monoclinic HfO2 in #14, Cu–Sn complex (Cu(i)–Sn(Hf)), charge-state-specific ground-state geometry / HSE06 (remark: the supercell may bias an open shell's anisotropy; not checked against measurements) / dE_f/dε_∥ ((001) biaxial strain, tension positive, charge state +2, EF = E_VBM) -93 meV/% / strain derivative of the defect formation energy under uniaxial tension along [100], charge state +2, Fermi level at the VBM -28 meV/%
GaAs, H–Zn complex (H(i)–Zn(Ga)), charge-state-specific ground-state geometry / HSE06 / relaxation volume ΔV_rel of the 0 charge state 10.5 Å3 / biaxial strain coefficient of the formation energy, (001) plane, tensile strain positive, charge state q = 0 -54 meV/% / strain derivative of the defect formation energy for uniaxial stress along [110] (tensile strain positive), charge state 0, minimum over defect orientations -33 meV/% / dE_f/dε for uniaxial stress ∥ [110] (ε > 0 in tension, q = 0, max. over orientations) -20 meV/%